formula  symmetry  functional  enthalpy of formation [eV per atom]
CuAlTe2  P3m1  SevenNet-0 (machine-learned potential)  -0.33